Calculated properties

strontium metavanadate in C2/m, No. 12
functional: DD-r2SCANH
calculated bandgap energy: 4.73 eV

CaGaRhSr in R3m, No. 160
functional: HISS+SOC
mean density of states in a window of roughly ±0.2 eV centred on EF: 0.598 states/eV per atom
⟨vF⟩: 5.173 10⁵ m/s

Al3Zn in P-6m2, No. 187
functional: LDA
remark: without LO-TO splitting
highest-frequency Γ mode without LO–TO splitting: 286 cm⁻¹

Ag4GaPt2Si in P-6m2, No. 187, on the lattice of Mg4Pt2GaSi
functional: r2SCAN+rVV10+SOC
mean density of states in a window of roughly ±0.2 eV centred on EF: 0.394 states/eV per atom

titanium monoaluminide in Pmma, No. 51
functional: PET-OMAD-S (machine-learned potential)
lowest optical phonon frequency at Γ (imaginary shown as negative): 102.1 cm⁻¹

Cl2I2MgRb2 in I4/mmm, No. 139
functional: MACE-MPA-0 (machine-learned potential)
G_VRH: 5.32 GPa
E_VRH: 14.00 GPa
C11: 21.29 GPa
C12: 2.92 GPa
C13: 10.57 GPa
C33: 30.48 GPa

Al2AsGaInSb3 in Cm, No. 8
functional: PBEsol
longitudinal wave velocity of the polycrystalline aggregate: 4.335 km s⁻¹
S-wave velocity of the polycrystalline material: 2.425 km s⁻¹
Debye temperature from elastic constants: 263.0 K

Nb3W4 in R3m, No. 160
functional: r2SCAN
volume per atom: 16.6 Å3/atom